Within rSCAN, MoN2Ta [P-6m2, no. 187] is found to have a DOS near E_F (about ±0.2 eV) of 0.573 states/eV per atom and an average electron speed at the Fermi level of 3.341 10⁵ m/s.

Within WC, CoZn [Pm-3m, no. 221] is found to have a DOS near E_F (about ±0.2 eV) of 1.462 states/eV per atom, an average electron speed at the Fermi level of 2.100 10⁵ m/s, a spin polarization near E_F of -78.64 % and a highest spin magnetic moment among all atomic sites of 0.644 Bohr magnetons.

cubic double perovskite Ba2CaO6Os was studied in GGA-PBE, where its DOS near E_F (about ±0.2 eV) equals 0.472 states/eV per atom, its spin polarization near E_F equals 86.75 % and its highest spin magnetic moment among all atomic sites equals 0.841 Bohr magnetons.

PdPtSi2 [Pmc2_1, no. 26] (under biaxial strain of +1.2% in the (010) plane) was studied in GGA-PBE, where its DOS near E_F (about ±0.2 eV) equals 0.253 states/eV per atom, its strain energy per atom equals 3.114 meV/atom and its average in-plane stress (tensile positive) equals 2.622 GPa.

BiCu6Zn [Pmm2, no. 25] was studied in GGA-PBE, where its DOS near E_F (about ±0.2 eV) equals 0.297 states/eV per atom.

Within DFT-LDA, Ga2Se2Te [R3m, no. 160] (constrained to the Sb2Se2Te lattice) (remark: doubtful) is found to have a DOS near E_F (about ±0.2 eV) of 0.395 states/eV per atom.

Within rev-vdW-DF2, HS [Fm-3m, no. 225] is found to have a DOS near E_F (about ±0.2 eV) of 0.471 states/eV per atom, an average electron speed at the Fermi level of 8.630 10⁵ m/s and an energy relative to the P41212 phase of 1133 meV/atom.

Within GGA-PBEsol, HfNi3Si2Ge2 [Pm] (at 3 GPa) is found to have a DOS near E_F (about ±0.2 eV) of 0.436 states/eV per atom.

Co2NiSi6 [P-3m1] (at 16 GPa) was studied in TPSS, where its DOS near E_F (about ±0.2 eV) equals 0.201 states/eV per atom.

Cu2Mg Laves phase (P = 15 GPa) was studied in GGA-PBEsol, where its DOS near E_F (about ±0.2 eV) equals 0.406 states/eV per atom.

Within GGA-PBE, Co4TaW [F-43m, no. 216] is found to have a DOS near E_F (about ±0.2 eV) of 1.633 states/eV per atom, a spin polarization near E_F of -15.41 % and a highest spin magnetic moment among all atomic sites of 0.284 Bohr magnetons.

Within GGA-PBEsol, BiGaPt2 [Pmmn, no. 59] (under biaxial strain of -1% in the (001) plane) is found to have a DOS near E_F (about ±0.2 eV) of 0.389 states/eV per atom, a strain energy per atom of 2.002 meV/atom and an average in-plane stress (tensile positive) of -1.560 GPa.

Within DFT-LDA, Co2Pd [P-3m1, no. 164] is found to have a DOS near E_F (about ±0.2 eV) of 0.888 states/eV per atom, an average electron speed at the Fermi level of 3.693 10⁵ m/s, a spin polarization near E_F of -55.18 % and a highest spin magnetic moment among all atomic sites of 1.677 Bohr magnetons.

Within r2SCAN meta-GGA, CaCuO4Pb [I4mm, no. 107] is found to have a DOS near E_F (about ±0.2 eV) of 0.274 states/eV per atom.

AsSc [Fm-3m, no. 225] (constrained to the YAs lattice) was studied in r2SCAN meta-GGA, where its DOS near E_F (about ±0.2 eV) equals 0.091 states/eV per atom, its isotropic shear modulus μ (Hill approximation) equals 37.27 GPa, its VRH Young's modulus equals 85.55 GPa, its C11 equals 78.93 GPa, its C12 equals 21.26 GPa and its C44 equals 44.25 GPa.

NbRu4Ta3 [Pmmm, no. 47] (P = 1.5 GPa) was studied in GGA-PBEsol, where its DOS near E_F (about ±0.2 eV) equals 0.838 states/eV per atom.